DFT results

Compound, Symmetry, Theory, Result
TlPb2Ta3O10, P4/mmm, "a calculation of effective masses (r2SCAN on HSE06's structure, without spin-orbit coupling)", "direction-averaged hole mass 0.74 mₑ; m*_DOS,e 0.89 mₑ; electron effective mass in the lightest direction 0.30 mₑ; energy separation to the next conduction band at the CBM 0.16 eV; hole DOS mass 1.37 mₑ; minimum eigenvalue of the hole effective-mass tensor 0.51 mₑ"
PbGeSe2, R3m, r2SCAN+rVV10, ρ 7.09 g/cm³; energy above the lowest-energy combination of other phases 66 meV per atom; atomisation energy per atom 3.53 eV atom⁻¹
scheelite-type LiBiF4, -, DD-r2SCANH with spin-orbit coupling, DD-r2SCANH minimum direct gap minus fundamental gap 0.27 eV
AgAuCl2, C2/m, r²SCAN, "m*_DOS,e 0.57 mₑ; electron effective mass in the lightest direction 0.28 mₑ; maximum directional electron effective mass 0.96 mₑ; energy separation to the next conduction band at the CBM 3.24 eV; hole DOS mass 2.89 mₑ; minimum eigenvalue of the hole effective-mass tensor 0.80 mₑ"